Calculated properties

According to rMS-RPBEl, a Na dopant on a Ti site in CaTi₂O₄ (Cmcm) (25% Na-doped) has a density of states N(E) averaged over approximately EF ± 0.4 eV of 0.058 states/eV per atom.

At the optB88-vdW level, WTiC₂ (Pmm2) shows a density of states N(E) averaged over approximately EF ± 0.4 eV of 0.758 states/eV per atom.

According to r2SCAN, a neutral Fe-site vacancy in FeIn₂O₄ (I4₁/amd) (28 atoms per supercell) (remark: doubtful) has a density of states N(E) averaged over approximately EF ± 0.4 eV of 0.129 states/eV per atom.

At the HSE06+D3(BJ) level, TaTi2SnSe8 (P3m1) shows a density of states N(E) averaged over approximately EF ± 0.4 eV of 0.240 states/eV per atom.